Computed values

1. ordered Mg₀.₅Cd₀.₅S (P4̄m2), -2.4% equibiaxial strain in (001): PBEsol on HSE06 bands+SOC orientation-averaged electron mobility at 300 K 249.3 cm² V⁻¹ s⁻¹, directionally averaged electron mobility in the plane of the applied strain at T = 300 K 247.8 cm² V⁻¹ s⁻¹, electron mobility perpendicular to the strained plane at 300 K 252.3 cm² V⁻¹ s⁻¹, p-type carrier mobility at 300 K (orientational average) 22.23 cm² V⁻¹ s⁻¹, in-plane averaged hole mobility μ_h (strained plane, T = 300 K) 23.36 cm² V⁻¹ s⁻¹, p-type carrier mobility at 300 K, perpendicular to the plane of applied strain 19.99 cm² V⁻¹ s⁻¹